Computed values

HSE06 ΔSCF on r2SCAN geometries gives a Zn atom (with a share of the trapped electrons; neighbours O at 1.92, 1.96 and 2.01 Å; nearest metal In at 2.63 Å; 2.15 Å from the defect) at an O vacancy holding one H (charge -1; as H on metal; the missing O was bonded to 2 In and 1 Zn; nearest metals In at 1.9 Å, Zn at 2.2 Å, In at 2.2 Å, Ga at 3.3 Å and Ga at 3.6 Å) in InGaZnO4 with an amorphous structure (remark: not checked against measurements; a learned potential made the glass; it may ionize in a larger cell; metals trap two of the electrons, and in HSE06 such forms are almost never as stable as charge +1; includes a lasting rearrangement of the glass; without the cell's charged background, about 0.2 eV higher per unit of positive charge) a core-level Zn 2p binding-energy shift (relative to its element's mean in the defect-free film) of -0.54 eV.